Simulation summary

CH3NCH2 + O → CH3NCH + OH reaction with all species adsorbed on Cu(111)
functional: harmonic transition-state theory on optB88-vdW//rev-vdW-DF2
remark: the same calculation in rev-vdW-DF2 missed its lab check on barriers; a lower minimum lies just before the saddle
log10 of the forward rate constant in s⁻¹ (200 °C, per site at unit coverages): 5.2
log10 of the forward rate constant in s⁻¹ (300 °C, per site at unit coverages): 6.4
log10 of the forward rate constant in s⁻¹ (400 °C, per site at unit coverages): 7.3

ion-pair production in the gas phase (e + ZnHI → ZnI⁺ + H⁻ + e)
functional: B2GP-PLYP-D3(BJ)//ωB97X-D3(BJ)
remark: not checked against measurements
thermochemical threshold energy at 0 K: 10.90 eV

a Ga dangling bond (backed by three N) near the interface of SiO2 on the polar faces of GaN, 0.6 Å into the GaN from interface 1, the Ga face, (0001), of GaN against SiO2
functional: HSE06
remark: one site in one model
net spin moment (charge state 0): 1 μB
length of the Ga atom's shortest bond, to N (charge state 0): 1.983 Å
intrinsic atomic orbital (IAO) charge of the Ga atom (charge state 0): 0.60 e
largest Hirshfeld spin of one atom, on Ga (charge state 0): 0.50 μB

SiI3OH* dissociation to SiI3* + OH* on Mo3Si(110)-Si
functional: rev-vdW-DF2
remark: this method missed its lab check; DFT didn't follow the whole path
activation barrier from the adsorbed reactant: 1.16 eV
energy of the transition state relative to the gas-phase reactant: -1.19 eV

the reaction Rh(acac)(cod)(g) + 11/4 chd(g) → Rh(s) + 55/12 C6H6(g) + 2 CO(g) + 27/4 H2(g), acac: acetylacetonate, chd: 1,3-cyclohexadiene, cod: 1,5-cyclooctadiene
functional: r²SCAN+rVV10//rev-vdW-DF2
remark: this method missed its lab check, putting depositions too far uphill
electronic reaction energy: 3.96 eV
reaction free energy with each gas at 1 bar (200 °C): -3.68 eV
reaction free energy with each gas at 1 bar (300 °C): -4.94 eV
reaction free energy with each gas at 1 bar (400 °C): -6.21 eV

hafnium oxide in Pca2_1, #29, oxygen divacancy (V_O–V_O), lowest-energy structure taken separately for each charge
functional: DD-r²SCAN
remark: its two charges lie on unlike sites or axes; not checked against measurements
transition level above valence band (0/-2): 5.66 eV
pressure coefficient of the transition level's height above the valence band (0/-2): 13 meV/GPa
pressure coefficient of the transition level's depth below the conduction band (0/-2): -1 meV/GPa

amorphous phase of In-Ga-Zn-O with 1:3:6 cation stoichiometry, Zn atom (neighbours O at 1.94, 1.97, 1.99 and 2.02 Å; nearest metal Ga at 2.86 Å; 2.21 Å from the defect) at interstitial H (charge +1; as a hydroxyl; nearest metals Zn at 2.2 Å, Zn at 2.4 Å, Zn at 2.4 Å, Ga at 2.6 Å and Zn at 2.8 Å)
functional: LAK on r²SCAN geometries
remark: such values missed their lab check; a learned potential made the glass; includes a lasting rearrangement of the glass
quadrupole coupling C_Q of ⁶⁷Zn: 16.3 MHz
field-gradient asymmetry η: 0.73

amorphous SiO2 with 4.1 OH per nm², reaction O-H* + Ru(EtCp)2 → O-Ru(EtCp)* + EtCpH (Ru(EtCp)2 = bis(ethylcyclopentadienyl)ruthenium) at a full inhibitor layer of (3-aminopropyl)triethoxysilane (bound by APTES + H* → SiC7H18NO2* + C2H6O; 1.4 per nm²), less one molecule per cell,, 1.45 nm² cell
functional: optB88-vdW//r²SCAN+rVV10
remark: not checked against measurements; one patch of a glass that a learned potential made; the slab has a lower form
transition-state energy (relative to the separated reactants): 0.81 eV
activation barrier (from the adsorbed state): 2.30 eV
reaction energy (from the separated reactants to the adsorbed products): -0.14 eV
reaction energy (from the separated reactants to the separated products): 1.50 eV

amorphous phase of In-Ga-Zn-O with 1:1:2 cation stoichiometry, Zn atom (bonded to 4 O at 1.95 to 2.04 Å), quenched, defect-free, sample ID 4
functional: LAK on r²SCAN geometries
remark: such values missed their lab check; a learned potential made the glass
quadrupole coupling C_Q of ⁶⁷Zn: 17.8 MHz

hexafluoroacetylacetone (enol) adsorbed on bare anatase TiO2(101), adsorbed without dissociation, 0.86/nm²
functional: RPBE-D3//r²SCAN+rVV10
remark: not checked against measurements; at best metastable, as a reacted form is lower in r2SCAN+rVV10
adsorption energy (negative if bound): -0.22 eV

amorphous In-Ga-Zn oxide (In:Ga:Zn = 10:1:1), O atom (bonded to 2 In and 1 Zn; to 3 In and 1 Zn without the defect; 2.68 Å from the defect) at interstitial H (charge -1; as a hydroxyl; nearest metals Zn at 2.5 Å, In at 2.6 Å, In at 2.6 Å, In at 3.0 Å and In at 3.3 Å)
functional: r²SCAN
remark: not checked against measurements; a learned potential made the glass; it may ionize in a larger cell; metals trap two of the electrons, and in HSE06 such forms are almost never as stable as charge +1; without the cell's charged background, about 0.2 eV higher per unit of positive charge; with the core hole its sign may differ
initial-state O 1s binding-energy shift (relative to its element's mean in the defect-free film): -0.45 eV
initial-state O 1s binding-energy shift (relative to the same atom without the defect): -0.59 eV

monoclinic (P21/c) Hf0.5Zr0.5O2 with Mn on 9.38% of the cation sites and compensating vacancies on 4.69% of the O sites, stress-free, one quasi-random Zr15Hf14Mn3O61 cell
functional: r²SCAN+rVV10
effective coordination number of O: 3.4
mean bond length of O: 2.128 Å

IrAl in Pm-3m, Cl trapped at a vacancy of Al
functional: PBEsol on rescaled r²SCAN geometries
remark: not checked against measurements; the real crystal is probably full of vacancies, unlike this ideal one; the small cell strains the interstitial, raising its energy
log10 of the vacancies per host atom needed to trap half of the Cl (100 °C): -58.0
log10 of the vacancies per host atom needed to trap half of the Cl (400 °C): -32.2
log10 of the vacancies per host atom needed to trap half of the Cl (800 °C): -20.2

beta-Si3N4 in P63/m, Ti on Si's site next to interstitial H, charge 0, spin 1/2, about Cs symmetry, nucleus: Si with 4 N at 1.67 to 1.75 Å, 3.02 Å from the atom with the most spin, mean of 2 alike
functional: HSE06
remark: the isotropic part lacks core polarization
isotropic ²⁹Si hyperfine coupling a: -14.3 MHz
axial ²⁹Si hyperfine coupling b (A∥ = a + 2b): -1.26 MHz

bare Mo(110) slab, C atom (bonded to 2 H, O and C) of intact adsorbed EtOH, 0.89 nm⁻² coverage
functional: RPBE ΔSCF on r²SCAN+rVV10 geometries
remark: not checked against measurements
core-level C 1s binding-energy shift (relative to C bonded to 2 H, O and C in gaseous EtOH, after adding the adsorbate-free surface's work function): -1.17 eV

amorphous gallium zinc oxide with an atomic Ga:Zn ratio of 1:2, Ga atom (bonded to 4 O at 1.82 to 1.90 Å), quenched, defect-free, sample ID 1
functional: HSE06 on r²SCAN geometries
remark: such values missed their lab check; a learned potential made the glass
quadrupole coupling C_Q of ⁷¹Ga: -10.6 MHz

Ti-doped polar orthorhombic HfO2 (Pca2₁) with Ti on 6.25% of cation sites, (111)-oriented film at +2% biaxial strain, single Hf30Ti2O64 special quasirandom structure
functional: r²SCAN+rVV10
mean Born effective charge of Ti: 5.25 e
mean Born effective charge of Hf: 5.23 e
mean Born effective charge of O: -2.61 e

P21/c Hf0.5Zr0.5O2 co-doped with 6.25% Y on the cation sublattice and 3.12% F on the anion sublattice, zero pressure, one Hf15Zr15Y2O62F2 SQS
functional: HSE06
mean static permittivity (at fixed strain): 17.8
lowest principal static permittivity (at fixed strain): 15.3
middle principal static permittivity (at fixed strain): 18.2
highest principal static permittivity (at fixed strain): 19.9

4H-silicon carbide, titanium–vacancy complex (Ti_Si–V_C), 4H polytype, charge +1, spin 1/2, on the hexagonal site of C and the quasi-cubic site of Si, about Cs symmetry, nucleus: Si with 4 C at 1.89 to 1.91 Å, 3.37 Å from the atom with the most spin
functional: DD-PBE0 on HSE06 geometries
remark: the isotropic part lacks core polarization
isotropic ²⁹Si hyperfine coupling a: -13.1 MHz
axial ²⁹Si hyperfine coupling b (A∥ = a + 2b): -0.77 MHz

amorphous phase of In-Ga-Zn-O with 1:4:1 cation stoichiometry, H atom (neighbours Ga at 1.65 Å (which has 3 O), Ga at 1.88 Å (3 O); nearest O at 2.63 and 2.76 Å) at an O vacancy holding one H (charge 0; as H on metal; the missing O was bonded to 2 Ga and 1 Zn; nearest metals Ga at 1.7 Å, Ga at 2.0 Å, Zn at 2.2 Å, Ga at 3.3 Å and Ga at 3.3 Å)
functional: r²SCAN
remark: not checked against measurements; a learned potential made the glass; it may ionize in a larger cell; this form is never the stable one in HSE06
isotropic ¹H hyperfine coupling: 93 MHz
principal ¹H hyperfine value (smallest in size): 81.0 MHz
principal ¹H hyperfine value (middle in size): 82.0 MHz
principal ¹H hyperfine value (largest in size): 117 MHz

reaction Ru(EtCp)2* → Ru(cyclo[C(CHCH3)CHCHCHCH])(EtCp)* + H* on Ru(0001) precovered with 0.6 (EtCp) per nm², cell cross-section 1.59 nm^2
functional: harmonic transition-state theory on r²SCAN+rVV10//rev-vdW-DF2
remark: the same calculation in rev-vdW-DF2 missed its lab check on clean surfaces' barriers; may be too fast, as any rise to the separated fragments isn't counted
log10 of the forward rate constant in s⁻¹ (200 °C): 9.4
log10 of the forward rate constant in s⁻¹ (300 °C): 10.0
log10 of the forward rate constant in s⁻¹ (400 °C): 10.5

amorphous phase of In-Ga-Zn-O with 4:2:3 cation stoichiometry, Zn atom (with a share of the trapped electrons; neighbours O at 1.96, 2.02 and 2.04 Å; nearest metal In at 2.63 Å; 2.3 Å from the defect) at interstitial H (charge -1; as a hydroxyl; nearest metals Zn at 2.3 Å, Zn at 2.3 Å, Zn at 2.5 Å, In at 2.7 Å and In at 3.1 Å)
functional: LAK ΔSCF on r²SCAN geometries
remark: not checked against measurements; a learned potential made the glass; it may ionize in a larger cell; metals trap two of the electrons, and in HSE06 such forms are almost never as stable as charge +1; without the cell's charged background, about 0.2 eV higher per unit of positive charge
core-level Zn 2p binding-energy shift (relative to its element's mean in the defect-free film): 0.01 eV

IGZO in P2/m, #10, antisite indium on the zinc sublattice (In_Zn), ordered rows of gallium and zinc, defect charge +1
functional: r²SCAN
Bader charge of In (one atom 0.0 Å from the defect's centre): 1.90 e
Bader charge of O (mean over 4 atoms 2.1 Å from the defect's centre): -1.29 e
Bader charge of O (one atom 2.2 Å from the defect's centre): -1.30 e
Bader charge of Ga (mean over 2 atoms 3.2 Å from the defect's centre): 1.92 e
Bader charge of Zn (one atom 3.3 Å from the defect's centre): 1.32 e
Bader charge of Ga (mean over 4 atoms 3.4 Å from the defect's centre): 1.93 e

amorphous indium zinc oxide with an atomic In:Zn ratio of 5:1, In atom (bonded to 4 O; 3.88 Å from the defect) at an O vacancy holding two H (charge +2; as one H on metal and a hydroxyl; the missing O was bonded to 4 In and 1 Zn; nearest metals Zn at 2.0 Å, In at 2.3 Å, In at 2.6 Å, In at 2.7 Å and In at 2.8 Å)
functional: HSE06 on r²SCAN geometries
remark: such values missed their lab check, which had only other elements; a learned potential made the glass
quadrupole coupling C_Q of ¹¹⁵In: 337 MHz